GaTeCl in Pnnm by HSE06@PBE → theoretical band gap 2.86 eV